Calculated properties

Formula	Symmetry	Method	Calculated band gap [eV]
HfSnS₄	C2/m	HSE06	0.91
Cs₂InCrCl₆	Fm-3m	HSE06	1.69
V4O3F9	P1	HSE06	2.61
Pd₂Se₃	Cmcm	HSE06	0.96
K₃TiOF₅	Cm	HSE06	6.26
CoSO₄	F-43m	r2SCAN+U	3.60
Na2YPaSe4	P2/m	HSE06	0.00
Na₂Ga₂GeSe₆	Fdd2	r2SCAN+rVV10	2.33
Zr6AgSb2	P-62m	r2SCAN	0.00
NaAg(NO3)2	C2/c	HSE06	4.01
Fe₂(OH)₃Cl	C2/m	HSE06	3.08
CuMnS₂	R3m	HSE06	0.00
Ta₆GaSb	Pm-3	r2SCAN	0.00
La4MnOS6	P63mc	HSE06	3.15
BaPd2Sn	Pmmn	r2SCAN	0.00
Cr₂USe₆	C2/m	HSE06	0.00